Calculations on orthorhombic TiRhPtAu in Pmmm with DFT (PBEsol) yield a mean carrier speed at the Fermi energy of 2.545 10⁵ m/s, a shear modulus (VRH average) of 113.2 GPa, a Hill Young's modulus EH of 293.1 GPa, a νH of 0.295, a polycrystalline P-wave velocity of 5.071 km s⁻¹ and an aggregate shear-wave velocity VS of 2.736 km s⁻¹.